DFT results

Within G₀W₀@r2SCAN, CsZn4P3 (P4/mmm) (start: r²SCAN, carriers: electrons) is found to have a G0W0 electron effective mass along the lightest direction of 0.17 m_e, a maximum eigenvalue of the G0W0 electron effective mass tensor of 33.81 m_e, an assured m*_DOS,e (G₀W₀) of 0.63 m_e, a G0W0 Fermi surface complexity factor for electrons of 3.8 and an assured n-type complexity factor calculated with G0W0 of 3.8.